compound & symmetry & case & method & result \\
\hline
Nb4Co4Si3Ge & P-43m & - & PBEsol & directionally averaged hole effective mass (harmonic mean) 0.550 m0; G_Hill 112.5 GPa; isotropic Young's modulus in the Voigt–Reuss–Hill (VRH) scheme 285.9 GPa; highest Γ-point phonon frequency of the simulation cell 374.3 cm^-1; ΔE_mix vs. F-43m NbCoGe and F-43m NbCoSi 0.310 meV/atom; Voigt-Reuss-Hill Poisson ratio ν_VRH 0.270 \\
BrClO2Sc2 & Pmm2, no. 25 & two-dimensional crystal, N = 3 layers & rVV10 & directionally averaged hole effective mass (harmonic mean) 1.161 m0 \\